DFT results

| formula | space group | system | functional | remark | result |
|---|---|---|---|---|---|
| Ga<sub>4</sub>Na | - | (100)-oriented film, thickness of about 8 Å, with substitution of the outermost Ga by Si | r2SCAN | doubtful | near-Fermi-level density of states (DOS, window half-width ≈ 0.2 eV) 0.279 states/eV per atom |
| cubic GaMgRuZr | F-43m, #216 | (110)-oriented surface, 9.1 Å slab | PBE | - | near-Fermi-level density of states (DOS, window half-width ≈ 0.2 eV) 0.673 states/eV per atom |
| fcc Au | - | - | PBEsol+D3(BJ) | - | near-Fermi-level density of states (DOS, window half-width ≈ 0.2 eV) 0.237 states/eV per atom; Fermi-surface average of v<sub>F</sub> 16.40 10⁵ m/s |
| hcp Cu | - | (0001)-oriented surface, 6.4 Å slab | PBE+D3(BJ) | - | near-Fermi-level density of states (DOS, window half-width ≈ 0.2 eV) 0.345 states/eV per atom |
| tetragonal Co<sub>2</sub>NiSi<sub>6</sub> | I4/mmm, #139 | (100)-oriented surface, 3.8 Å slab | WC | - | near-Fermi-level density of states (DOS, window half-width ≈ 0.2 eV) 0.505 states/eV per atom |
| TaRu2Al | P4/mmm | (110) surface, 4.4 Å film | LDA | - | near-Fermi-level density of states (DOS, window half-width ≈ 0.2 eV) 0.938 states/eV per atom |
| orthorhombic TaW<sub>2</sub> | Fmmm, #69 | (001)-oriented surface, 13.5 Å slab | PBE | - | near-Fermi-level density of states (DOS, window half-width ≈ 0.2 eV) 0.625 states/eV per atom |
| alpha-TiO | C2/m | (100) surface, 12.3 Å film | r2SCAN | - | near-Fermi-level density of states (DOS, window half-width ≈ 0.2 eV) 0.578 states/eV per atom |
| orthorhombic GeNi<sub>2</sub>Si | Pmc2<sub>1</sub>, #26 | (010)-oriented surface, 5.6 Å slab | BLYP | - | near-Fermi-level density of states (DOS, window half-width ≈ 0.2 eV) 0.639 states/eV per atom |
| orthorhombic AsPTa<sub>2</sub> | Imm2, #44 | (010)-oriented surface, 5.1 Å slab | PBE+SOC | - | near-Fermi-level density of states (DOS, window half-width ≈ 0.2 eV) 0.793 states/eV per atom |
| FeSi-type CrSi | - | (001)-oriented surface, 6.8 Å slab | PBEsol | doubtful | near-Fermi-level density of states (DOS, window half-width ≈ 0.2 eV) 0.897 states/eV per atom |
| 1T-NiTe2 | P-3m1 | (10-10) surface, 10.0 Å film | PBE | doubtful | near-Fermi-level density of states (DOS, window half-width ≈ 0.2 eV) 0.519 states/eV per atom |
| tetragonal C<sub>3</sub>Hf<sub>2</sub>Ta | I4/mmm, #139 | (001)-oriented surface, 20.4 Å slab | PBEsol | - | near-Fermi-level density of states (DOS, window half-width ≈ 0.2 eV) 0.205 states/eV per atom |
| trigonal NiSi<sub>2</sub> | P-3m1, #164 | (0001)-oriented surface, 21.2 Å slab | PBE | - | near-Fermi-level density of states (DOS, window half-width ≈ 0.2 eV) 0.435 states/eV per atom |
| BMn | - | (001)-oriented film, with a thickness of about 8 Å | revPBE | - | near-Fermi-level density of states (DOS, window half-width ≈ 0.2 eV) 0.676 states/eV per atom; electron spin polarization in an energy window around E<sub>F</sub> 23.35 %; max. atomic spin moment m<sub>s</sub> 2.617 Bohr magnetons |
| IrPt4 | I4/m | (001) surface, 7.9 Å film | PBEsol | - | near-Fermi-level density of states (DOS, window half-width ≈ 0.2 eV) 1.576 states/eV per atom |